Simulation summary

PBEsol run on InCo₃ (space group Pm3̄m) finished: electronic density of states near the Fermi level (within about 0.4 eV) = 1.580 states/eV per atom, near-E_F spin polarization = -78.17 %, largest local spin magnetic moment μ_spin = 1.371 μ_B
r²SCAN run on Sr4TiRuO8 (space group Cmmm) finished: electronic density of states near the Fermi level (within about 0.4 eV) = 0.202 states/eV per atom, near-E_F spin polarization = -99.03 %, mixing enthalpy with respect to I4/mmm Sr₂TiO₄ and I4/mmm Sr₂RuO₄ = -18.86 meV/atom
HSE06 run on Pd₈V₃Ti (space group C2/m) finished: electronic density of states near the Fermi level (within about 0.4 eV) = 0.602 states/eV per atom
optB88-vdW run on MoCrCN (space group P3̄m1) finished: electronic density of states near the Fermi level (within about 0.4 eV) = 0.402 states/eV per atom
rVV10 run on Sn₄NbS₆Se₄ (space group P3m1), chlorine dopant on a sulfur site (Cl_S) (site 2 of 6), 1 in 24 finished: electronic density of states near the Fermi level (within about 0.4 eV) = 0.302 states/eV per atom
AM05 run on Mo₄Nb₃ (space group R3m), neutral vacant molybdenum site (Va_Mo) (next to 7 Mo and 7 Nb), 28-atom cell finished: electronic density of states near the Fermi level (within about 0.4 eV) = 0.799 states/eV per atom
BEEF-vdW run on Au6Cu (space group I4/mmm) (remark: doubtful: the cells may differ in a second way, such as a distortion that only some of them made, so their differences needn't come from the stated change) finished: electronic density of states near the Fermi level (within about 0.4 eV) = 0.291 states/eV per atom
r²SCAN run on Al₂PtRh₂IrMn₂ (space group P4̄m2) finished: electronic density of states near the Fermi level (within about 0.4 eV) = 0.220 states/eV per atom, near-E_F spin polarization = 53.82 %, largest local spin magnetic moment μ_spin = 3.847 μ_B